We ran r2SCAN+rVV10 on the reaction SiH3* → SiH2* + H* (further dissociation; following SiH4 → SiH3* + H*; the grafted Si is bonded to three Cu of the surface) on uncovered Cu(111) surface (0.88 nm² cell) and found that its Si-H distance at the transition state (a bond that the reaction breaks) is 2.10 Å and its lower bound on the transition state's imaginary frequency is 612 cm-1.